At the LAK level, C₄Mo₃W in Pmm2 shows a D(E) averaged from about 0.4 eV below to about 0.4 eV above E_F of 0.182 states/eV per atom.
At the revPBE level, Hf substituting for V in TaV2 in I41/amd (under -1.5% of biaxial strain in the (001) plane, 25% Hf) (remark: doubtful: the average over energy may be far from the value at the Fermi level itself, and can even change the other way) shows a D(E) averaged from about 0.4 eV below to about 0.4 eV above E_F of 1.130 states/eV per atom.
According to SCAN, Al₁₁La₃ in C2/m has a D(E) averaged from about 0.4 eV below to about 0.4 eV above E_F of 0.345 states/eV per atom.
According to r2SCAN, tellurium substituting for bromine (Te_Br) in Be₂BrN₂Y in P6̄m2 (substituted fraction x = 1/4) (remark: doubtful: the average over energy may be far from the value at the Fermi level itself, and can even change the other way) has a D(E) averaged from about 0.4 eV below to about 0.4 eV above E_F of 0.245 states/eV per atom.
According to PBE, Al₃In₃Zr₂ in P4̄m2 has a D(E) averaged from about 0.4 eV below to about 0.4 eV above E_F of 0.487 states/eV per atom.
At the revTPSS level, bromine substituting for selenium (Br_Se) (site 1 of 3) in MoNbSSe₃ in P3m1 (substituted fraction x = 1/12) shows a D(E) averaged from about 0.4 eV below to about 0.4 eV above E_F of 0.384 states/eV per atom.
At the PBEsol level, iron substituting for aluminum (Fe_Al) (next to 8 Al, 2 Nb and 2 Ta) in Al₆NbTa in C2/m (substituted fraction x = 1/18) shows a D(E) averaged from about 0.4 eV below to about 0.4 eV above E_F of 0.333 states/eV per atom, a spin polarisation near the Fermi level of -20.42 %, a total spin moment per cell of 3.577 Bohr magnetons and a maximum site-projected spin moment of 2.705 Bohr magnetons.
At the r2SCAN level, As₂BaCu₂ in I4/mmm shows a D(E) averaged from about 0.4 eV below to about 0.4 eV above E_F of 0.447 states/eV per atom.
At the r2SCAN level, CSi₇ in Cm shows a D(E) averaged from about 0.4 eV below to about 0.4 eV above E_F of 0.072 states/eV per atom and an enthalpy of mixing ΔH_mix with respect to pure C2/m silicon and C2/m carbon of 149.6 meV/atom.
At the r2SCAN level, a neutral Al vacancy (site 2 of 5) in WMoAl10 in P312 (36-atom cell) shows a D(E) averaged from about 0.4 eV below to about 0.4 eV above E_F of 0.262 states/eV per atom.
According to PBE, palladium substituting for silver (Pd_Ag) in AgLi₂Sn in F4̄3m (substituted fraction x = 1/8) has a D(E) averaged from about 0.4 eV below to about 0.4 eV above E_F of 0.279 states/eV per atom.
According to SCAN, Al₃Cu in C2/m has a D(E) averaged from about 0.4 eV below to about 0.4 eV above E_F of 0.344 states/eV per atom.